DFT results

Zr substituting for one N atom 2.1 Å below the (100) surface of TiN, Zr moves off-site on relaxation
functional: rev-vdW-DF2
remark: this method missed its lab check on pure metals; metastable, as a structure with a displaced host atom lies over 1 eV lower
substitution energy (Zr taken from solid Zr, N returned to gaseous NH3 minus 3/2 H2): 11.54 eV
segregation energy (from the like site 4.3 Å deep, negative if this site is favored): 0.44 eV